Simulation summary

Within SCAN+rVV10, the (110) surface of Pb3SnSe4 [P4/mmm] (15.1 Å film) is found to have an electron affinity of 3.80 eV.
the ScInS₂(112̄0) surface [P6₃/mmc] (thickness t = 9.2 Å) was studied in HSE06, where its electron affinity equals 2.68 eV.
Within HSE06, the Mg₂Cd₃STe₄(100) surface [Imm2] (thickness t = 9.0 Å) is found to have an electron affinity of 3.43 eV.
Within LDA, a 2D sheet of InSnSe₃ [P3̄1m] (layer count 2) is found to have an electron affinity of 5.34 eV.
the CaAuBiSe₃(010) surface [P2₁/m] (thickness t = 8.1 Å) was studied in SCAN+rVV10, where its electron affinity equals 3.92 eV.
Within TM, a sheet of Nb3TeI7 [P3m1] (1 layer) (remark: doubtful) is found to have an electron affinity of 4.12 eV.
Within HSE06, a (100) film of Na2Tl3Br5 (about 13 Å thick (on the ordered crystal's own axes), with In for the outermost Tl) is found to have an electron affinity of 2.99 eV.
the monoclinic hafnium oxide(100) surface [P2₁/c] (thickness t = 10.0 Å) was studied in r2SCAN, where its electron affinity equals 3.34 eV. When HfO2 (phase not stated) is measured, the electron affinity is 2.5 eV.